Simulation summary

## LuYO$_{3}$ (space group Pnma), under biaxial strain of +4.5% in the (001) plane, other dimensions fixed
DFT-PBEsol results
remark: without LO-TO splitting
highest optical phonon frequency at Γ: 583 cm⁻¹

## molybdenum diphosphide (space group C2/m), (001)-plane biaxial strain: +1.5%
DFT-PBEsol results
remark: without LO-TO splitting
highest optical phonon frequency at Γ: 456 cm⁻¹